DFT results

A (100) slab of SrCaSb (space group I4/mmm) (4.8 Å thick) was studied in DFT-HSE06, where its electron affinity equals 2.00 eV. The V_H[0] defect in sodium bifluoride (space group Pnnm) (supercell size: 32 atoms) was studied in M06-SX, where its calculated E_LUMO − E_HOMO equals 5.096 eV, its net spin magnetization integrated over the cell equals 1 μB and its maximum spin magnetic moment on a single atom equals 0.473 μB. Within HSE03, a (001) slab of strontium selenate (space group I4_1/a) (12.1 Å thick) is found to have a calculated bandgap energy of 5.48 eV. Within DFT-r2SCAN, a (10-10) slab of ZrNiAuAl (space group P-3m1) (14.7 Å thick) is found to have a work function Φ of 3.81 eV.